{"formula": "atomic N adsorbed on zinc-blende ZnS(110), with one H2S for each top Zn, a third of them split into SH and H", "case": "areal density of adsorbates: 0.82 nm⁻²", "xc": "r2SCAN+rVV10", "remark": "the surface is metastable, as it has a lower form; at best metastable, as a reacted form is lower in r2SCAN+rVV10", "shortest bond from adsorbate N to surface Zn [angstrom]": 2.02, "shortest bond from adsorbate N to surface S [angstrom]": 1.61}
{"formula": "clean (10-10) surface of AlN", "case": "reaction PH3(g) → PH2* + H* (dissociative adsorption; PH2 goes to the Al atom and H to the N atom) at two bonded surface atoms (bare Al and bare N), computational cell spanning 1.23 nm^2", "xc": "r2SCAN+rVV10", "change in outward dipole moment per cell from the initial surface to the transition state [e Å]": 0.17, "change in the cell's outward dipole with the products adsorbed, from the surface before the step [e Å]": 0.17}
{"formula": "splitting of adsorbed SiHI into adsorbed SiI and one hydrogen adatom on the silicon-terminated (210) face of HfSi (axis lengths b < c < a)", "xc": "rev-vdW-DF2", "remark": "this method missed its lab check", "barrier height from the adsorbed reactant to the transition state [eV]": 0.51}
{"formula": "sapphire (alumina)", "case": "complex formed by carbon on the aluminum site and lanthanum on the aluminum site, charge +2, spin 1/2, about C1 symmetry, nucleus: Al with 6 O at 1.84 to 1.97 Å, 3.75 Å from the atom with the most spin", "xc": "DD-PBE0 on HSE06 geometries", "remark": "the sign means little, as η is near 1", "quadrupole coupling constant C_Q(²⁷Al) [MHz]": -1.69}
{"formula": "m-zirconia", "case": "complex formed by scandium on the zirconium site and an oxygen vacancy, minimum-energy configuration at every charge state", "xc": "DD-r2SCAN", "remark": "not checked against measurements", "ΔV_rel (q = -1, E_F = E_V) [Å^3]": -0.4, "defect relaxation volume in charge state -1 at E_F = E_CBM [Å^3]": -0.8, "slope of defect formation energy vs. (001) biaxial tensile strain, charge state -1, Fermi level at VBM [meV/%]": -42, "formation energy change per unit tensile strain under [100] uniaxial stress, q = -1, E_F at the valence band maximum [meV/%]": -43}
{"formula": "Au/Ta(110) (single adatom, 3% biaxial tensile strain)", "xc": "transition-state theory on RPBE with r2SCAN+rVV10's prefactor", "remark": "not checked against measurements", "rate constant k_hop(25 °C) per path, easiest direction [s⁻¹]": 1.8e+06, "rate constant k_hop(100 °C) per path, easiest direction [s⁻¹]": 2.4e+07, "rate constant k_hop(250 °C) per path, easiest direction [s⁻¹]": 4.5e+08, "rate constant k_hop(400 °C) per path, easiest direction [s⁻¹]": 2.3e+09}
{"formula": "first intermediate in the aqueous oxidation of the Ge-Si bond of GeH(OH)2-SiH3 (a cluster model of SiGe) by H2O2 with F⁻", "case": "3 further explicit waters, etchant at 1 mol/L, its parts already together, multistep oxidation; at this point: with the bond whole", "xc": "ωB97M-V/SMD//B3LYP-D4", "WBI(Ge–Si_leaving)": 0.54, "partial charge on the central Ge from IAO population analysis [e]": 0.67, "partial charge on the leaving silicon from intrinsic atomic orbital analysis [e]": 0.86}
{"formula": "α-cristobalite SiO2(101) with 2.4 OSiMe3 and 2.4 OH per nm²", "case": "Si atom (in F2Si; bonded to 2 F, and to C and Si of the surface) of reacted SiF2 (turned into CH3F2Si (with CH3 from the slab, on Si)), coverage 0.61 per nm²", "xc": "r2SCAN ΔSCF on r2SCAN+rVV10 geometries", "remark": "its lab check passed, but had no case like this; one of several forms of this termination; other products may be lower", "E_B(Si 2p3/2) (adsorbate-free surface E_vac = 0, calibrated to one experimental line) [eV]": 106.98, "binding energy offset of the silicon 2p3/2 photoemission peak from the substrate's own peak [eV]": -0.87, "Si 2p3/2 BE shift from the substrate line (initial-state part only) [eV]": -0.67, "relaxation contribution to the Si 2p3/2 chemical shift with respect to the substrate peak [eV]": -0.20}